Calculations on the reaction Al(CH₃CH(CH₂)CH₃)3I* → Al(CH₃CH(CH₂)CH₃)2I* + CH₃CH(CH₂)CH₃* on Al-terminated D023-ZrAl₃(110) with RPBE//rev-vdW-DF2 (remark: an adsorbate has partly split; an earlier saddle may be higher; the saddle is mainly another motion than the bond's breaking) yield a forward barrier E_a,fwd, referenced to the adsorbed reactant of 1.08 eV. With r²SCAN, we obtain for an O atom (bonded to 1 In, 1 Ga and 1 Zn; 3.37 Å from the defect) at an O vacancy (charge +2; the missing O was bonded to 4 Zn; nearest metals Zn at 1.9 Å, Zn at 2.0 Å, Zn at 2.2 Å, Zn at 2.5 Å and Zn at 3.4 Å) in amorphous oxide with a metal composition of In:Ga:Zn = 1:1:4 (remark: such values missed their lab check; a learned potential made the glass; includes a lasting rearrangement of the glass) an electric quadrupole coupling constant C_Q of the O-17 nucleus of 5.91 MHz and a quadrupolar asymmetry parameter η_Q of 0.80. With r2SCAN+rVV10, we obtain for the reaction Y(NMe2)* + F* + Ga(NMe2)3(g) → Y(NMe2)2* + GaF(NMe2)2(g) at a top Y atom (originally bonded to 3 O and 3 F) on fluorinated bixbyite Y₂O₃(111), F areal density 3.1 × 10¹⁴ cm⁻² (1.94 nm² surface cell) (remark: not checked against measurements; a state may be metastable) a ligand-uptake reaction energy of 1.38 eV. Calculations on palladium substituting for scandium in ScAl₇N₈ [Cm, #8] (chemically ordered alloy) with r²SCAN yield a Bader charge on Pd for defect charge state q = -3 of -0.32 e. With HSE06, we obtain for interstitial B in InAlP2 [P-4m2] (with the pure elements as reservoirs) (remark: a lower state may be missing; not checked against measurements) a formation energy at the VBM for charge state -2 of 7.96 eV. Calculations on a surface Ti atom (bonded to 5 N, and to Cl of the adsorbate; 0.1 Å below the adsorbate-free surface's top heavy atom) beside the adsorbed product of the step AlMe2Cl → AlMeCl* + Me* on bare TiN (100) substrate (coverage = 0.86/nm2) with r2SCAN ΔSCF on r2SCAN+rVV10 geometries (remark: its lab check passed, but had no case like this; the program warned about the relaxation's electronic state; its calibration, in a metal, may not carry over; the product may have lower forms) yield a Ti 2p3/2 binding energy (referenced to the Fermi level, calibrated to one measured line) of 454.87 eV. Calculations on Cd on Ga's site in β-Ga2O3 [C2/m] (charge 0, spin 1/2, on the Ga site with 6 O at a mean 2.00 Å, about C1 symmetry) with HSE06 yield a net spin magnetization summed over all Cd sites of 0.10 electrons, a net spin magnetization summed over all Ga sites of -0.02 electrons and a net spin magnetization summed over all O sites of 0.92 electrons. Calculations on the band of the C-H stretch of CH3 bonded to C (one mode per cell) at the reacting site after the step Hf(NEtMe)4 → Hf(NEtMe)3* + NEtMe* on p(2×2) asymmetric-dimer phase of bare Ge(100) (cell area 1.3 nm²) with PBEsol (remark: not checked against measurements; another conformer than in r2SCAN+rVV10; the product may have lower forms; rough, from few k-points) yield an I_IR per cell (in-plane, x + y) of 3.7 km/mol.